Simulation summary

Ba3Si2 in P43212 by SevenNet-l3i5 (machine-learned potential) -> bulk modulus B 26 GPa
Mn₃Fe₂ in I4/mmm, tetragonal by PET-OMat-S (machine-learned potential) (remark: not the ground state) -> bulk modulus B 183 GPa
HfSi5N8 in I-4 by GFN1-xTB (tight binding) -> bulk modulus B 189 GPa
wurtzite SiGe in P6₃mc, hexagonal by optB88-vdW -> bulk modulus B 71 GPa